the reaction cyclo[C(CH3)(Si)CHCHCHCH]* → (MeCp)* + Si* on Si-terminated ZrSi2(021) (axes c < a < b) by harmonic transition-state theory on r2SCAN+rVV10//rev-vdW-DF2 (remark: the same calculation in rev-vdW-DF2 missed its lab check on barriers) -> log10 k_fwd (s⁻¹) at 200 °C 9.3, log10 k_fwd (s⁻¹) at 300 °C 9.8, log10 k_fwd (s⁻¹) at 400 °C 10.2, log10 of the reverse reaction rate per site in s⁻¹ at unit coverages and 300 °C 6.9
hydroxylated α-Al2O3(0001), with 15.3 bridging OH per nm², band of the symmetric C-H stretch of CH3 bonded to Si (3 modes per cell) at the reacting site before the step O-SiMe3* + Al2Me6 → O-Al2Me5* + SiMe4 (earlier: SiMe3(NMe2) binds at O-H and loses NMe2 as HNMe2), 1.4 nm² cell by DFT-PBEsol (remark: not checked against measurements) -> out-of-plane IR intensity per cell 1.8 km/mol
amorphous InGaZnO_x (In/Ga/Zn molar ratio 2/3/1), In atom (bonded to 6 O; 2.57 Å from the defect) at interstitial H (charge -1; as a hydroxyl; nearest metals Zn at 2.3 Å, Zn at 2.4 Å, In at 2.6 Å, Ga at 2.6 Å and Ga at 2.7 Å) by HSE06 on r2SCAN geometries (remark: such values missed their lab check, which had only other elements; a learned potential made the glass; metals trap two of the electrons, and in HSE06 such forms are almost never as stable as charge +1; includes a lasting rearrangement of the glass) -> ¹¹⁵In quadrupole coupling C_Q (eQV_zz/h) -122 MHz
niobium trialuminide (I4/mmm), Na_Al defect, lowest of the nonequivalent sites, elemental-reference or zero-vacancy-energy bounds for the rich limits, equilibrium with other compounds disregarded by optB86b-vdW on r2SCAN geometries (remark: not checked against measurements) -> solution energy of Na under Nb-rich conditions, relative to bulk Na 1.88 eV, solution energy of Na under Al-rich conditions, relative to bulk Na 2.44 eV
ZB indium phosphide, O_P–P_In complex, charge +3, C3v symmetry, local vibrational mode: the 2nd highest of 5 found about its light atoms, 2-fold degenerate by DFT (r2SCAN) -> harmonic frequency 412 cm-1, harmonic mode frequency ω (64-site supercell, Brillouin zone sampled at one point) 415 cm-1, ω_harm (¹⁶O→¹⁸O at defect O) 410 cm-1
the reaction Si3H8* → SiH3SiH2SiH2* + H* on Si-terminated tetragonal MoSi2(112) precovered with 2.4 (CH3)3CN per nm², 1.65 nm² cell by rev-vdW-DF2 (remark: this method missed its lab check on clean surfaces' barriers; the clean surface's cell may differ in width) -> ΔETS relative to the clean surface (gas-phase reference for both) 0.75 eV
aqueous ScF2(H2O)-NHSc(OH)2(H2O) + F⁻ reaction (Sc–N cleavage, ScN cluster model), 3 added explicit waters, c(etchant) = 1 mol/L, via initial addition of the new group to the metal by ωB97M-V/SMD//B3LYP-D4 (remark: this method missed its lab check; the metal has fewer neighbors than in many solids, so may react far more easily than its film; the metal may hold too few waters; ωB97M-V's barriers on metals are below measured ones; forms with a further bridge, which can be much lower, were left out) -> gas-phase electronic term ΔE‡_gas of the Gibbs energy of activation at 25 °C 71.9 kJ/mol, continuum solvation contribution to ΔG‡ at 25 °C -16.5 kJ/mol, ZPE contribution to ΔG‡ at 25 °C -6.4 kJ/mol, ΔH_therm contribution to ΔG‡(25 °C) 1.0 kJ/mol, entropic barrier −TΔS‡ at 25 °C -2.7 kJ/mol
N diffusion along the Σ3 (111)[1-10] symmetric tilt grain boundary in bcc Mo by DFT-PBEsol (remark: the same calculation in r2SCAN missed its lab check) -> energy penalty for substitutional occupancy by N relative to its most stable state there 1.10 eV, relative energy of interstitial N, referenced to the most stable N state there 0.00 eV
gaseous Si(OMe)3(dmp), name: (3-dimethylaminopropyl)trimethoxysilane by binary-encounter-Bethe (BEB) theory on G0W0 levels//ωB97X-D3(BJ) (remark: not checked against measurements) -> electron energy at the peak of the ionisation cross section 76 eV
amorphous InGaZnO_x (In/Ga/Zn molar ratio 3/2/1), O atom (of a hydroxyl; neighbours Ga at 2.07 Å (which has 4 O), In at 2.20 Å (6 O), In at 2.26 Å (7 O); H at 0.979 Å; 0.98 Å from the defect) at interstitial H (charge -1; as a hydroxyl; nearest metals Ga at 2.6 Å, Ga at 2.6 Å, In at 2.6 Å, Ga at 2.6 Å and In at 2.7 Å) by HSE06 on r2SCAN geometries (remark: such values missed their lab check; a learned potential made the glass; it may ionize in a larger cell; metals trap two of the electrons, and in HSE06 such forms are almost never as stable as charge +1) -> C_Q(¹⁷O) -5.71 MHz, ηQ 0.59
H-Si(100) surface (2×1, 1 H on each dimer atom), etch step (*Si)2(*SiH)CF + HF(g) → (*Si)2CHF + *SiHF (HF breaking the C-Si dimer bond; C in place of the reacting Si atom), supercell cross-section 1.18 nm² by HSE06-D3(BJ)//r2SCAN+rVV10 (remark: r2SCAN+rVV10 missed its lab check on barriers) -> activation barrier relative to the adsorbed reactants 1.82 eV
gaseous Mg(NH2)(NHtBu), name: amido(tert-butylamido)magnesium by binary-encounter-Bethe (BEB) theory on Hartree-Fock orbitals with an ωB97M-V threshold (remark: not checked against measurements) -> ⟨σ_ion v⟩ for Maxwellian electrons at kT_e = 2 eV 7.3e-16 m³/s, ⟨σ_ion v⟩ for Maxwellian electrons at kT_e = 3 eV 4.7e-15 m³/s, ⟨σ_ion v⟩ for Maxwellian electrons at kT_e = 5 eV 2.7e-14 m³/s, ⟨σ_ion v⟩ for Maxwellian electrons at kT_e = 10 eV 1.3e-13 m³/s
beta-gallium oxide (C2/m), In_Ga–V_Ga complex, charge -1, spin 1, on the Ga site with 4 O at a mean 1.84 Å and the Ga site with 6 O at a mean 2.00 Å, about Cs symmetry, nucleus: O with 4 Ga at 1.87 to 2.10 Å, 9.73 Å from the atom with the most spin, mean of 2 alike by PBEsol on HSE06 geometries -> isotropic hyperfine interaction with the oxygen-17 nucleus -1.13 MHz, uniaxial hyperfine constant b of the oxygen-17 nucleus (A∥ = a + 2b) -3.68 MHz, CQ(¹⁷O) -2.15 MHz, site spin magnetisation (Voronoi-cell integration) 0.043 electrons
O vacancy near the amorphous SiO2/β-Ga2O3(-201) interface, 6.1 Å into β-Ga2O3 from interface 1, site bonded to 4 Ga by hybrid DFT (HSE06) (remark: one site in one model; not converged with the cell's size; this method missed its lab check) -> (+2/0) charge transition level above the VBM of β-Ga2O3 3.30 eV, transition level below conduction band of β-Ga2O3 (+2/0) 0.89 eV, +2/0 trap level above the valence band edge of amorphous SiO2 4.12 eV, CTL (+2/0) depth below the a-SiO2 CBM 3.35 eV
iridium (Fm-3m), (13 11 -1) free surface, unreconstructed (110) vicinal by r2SCAN+rVV10 on rescaled PBEsol geometries (remark: not checked against measurements) -> WF 5.02 eV
vanadium disilicide (P6_222), C40 structure, uniaxial tension along [0001], all other stress components relaxed by RPBE -> true stress at 1% tensile strain 3.76 GPa, true stress at 2.5% tensile strain 8.89 GPa, true stress at 5% tensile strain 16.1 GPa, true stress at 7.5% tensile strain 21.7 GPa, true stress at 10% tensile strain 26.2 GPa, true stress at 12.5% tensile strain 29.6 GPa
gas-phase dissociation Sb(tBu)Cl2 → Sb(tBu)Cl + Cl by PBE0-D3(BJ)//ωB97X-D3(BJ) (remark: not checked against measurements) -> bond dissociation energy D_0 3.49 eV
wurtzite gallium nitride, P_N–V_N complex, spin magnetic moments of 1 and 0 μB in charge states 0 and -1, respectively by DFT (r2SCAN) (remark: such energies were too low in their lab check) -> vertical photoionisation energy for electron release from charge state -1 0.73 eV, vertical transition energy for radiative hole capture, initial charge state -1 1.63 eV
HF2⁻-induced rupture of the Ge–Ge bond in the model germanium cluster Ge(OH)3-GeH3 in water with NH4⁺ present, with 3 extra water molecules treated explicitly, 1 mol L⁻¹ preassembled etchant, via an associative pathway by LC-ωPBE-D3(BJ)/SMD//B3LYP-D4 (remark: this method missed its lab check) -> Gibbs energy ΔG of the post-reactive complex relative to the reactants at infinite separation (25 °C) -5.8 kJ/mol
silver at the [1-10] tilt Σ3 (112) symmetric coincidence-site-lattice grain boundary in BCC W, lowest-energy site, one solute atom per 0.74 nm² by DFT (r2SCAN) -> nearest W neighbour distance from the Ag solute 2.71 Å, Bader partial charge of the Ag impurity atom -0.55 e, site volume of the Ag solute from Voronoi tessellation 16.6 Å3
polar orthorhombic (space group No. 29) HfO2 with Sr on 3.12% of cation sites, compensating V_O on 1.56% and uncompensated V_O on 3.12% of O sites, zero stress, single Hf31SrO61 SQS, homogeneous polarization switching via Pbcm, O ions crossing the cation planes by DFT-PBEsol (remark: the same calculation in r2SCAN+rVV10 missed its lab check; real films switch at far lower fields) -> Ec,int from the path's maximum slope, forward direction 17.9 MV/cm, intrinsic switching field from the maximum slope of the energy path, backward 17.1 MV/cm
HfO2, recoiling O atom, monoclinic baddeleyite structure, axes a < b < c, β = 99°, bonded to 3 Hf, 192-atom cell at 0 K, kicked along [1 -0.98 0.34], 17° from pointing at a bonded neighbour, on a line that passes 0.6 Å from the Hf atom 2.0 Å ahead, one trajectory after a recoil of 42.8 eV by r2SCAN molecular dynamics (remark: the pseudopotentials are a few % off in the closest collision) -> PKA kinetic energy at t = 27.67 fs 8.66 eV, PKA kinetic energy at t = 41.05 fs 7.24 eV, PKA kinetic energy at t = 62.67 fs 0.86 eV, PKA kinetic energy at t = 94.01 fs 0.92 eV, PKA kinetic energy at t = 140.43 fs 0.09 eV, PKA kinetic energy at t = 208.37 fs 0.04 eV
a-Ga-Zn-O (cation ratio Ga:Zn = 2:1), O atom (neighbours Ga at 1.80 Å (which has 4 O), Ga at 1.94 Å (5 O), Ga at 1.97 Å (3 O); 2.9 Å from the defect) at an O vacancy with one H 3.0 Å away (charge 0; as H on metal; the missing O was bonded to 2 Ga and 2 Zn; the metals nearest to the vacant site are Ga at 1.9 Å, Zn at 2.1 Å, Ga at 2.1 Å, Zn at 3.2 Å and Ga at 3.2 Å) by HSE06 on r2SCAN geometries (remark: a learned potential made the glass; this form is never the stable one in HSE06) -> s-like net spin within the atom's PAW radius 0.004 electrons, p spin population ρp inside the atom's PAW sphere 0.046 electrons
InGaZnO4 (space group R3m) with 4% Si substitution on the Zn sublattice (4.9×10²⁰ cm⁻³), non-SOC calculation, crystal with distinct Ga and Zn layers, ordered array of charge-neutral dopants, local symmetry Cs, undoped lattice constants from r2SCAN by TASK on r2SCAN geometries (remark: the same calculation in HSE06 missed its lab check) -> computed bandgap shift upon doping, measured between the host-like band edges -0.059 eV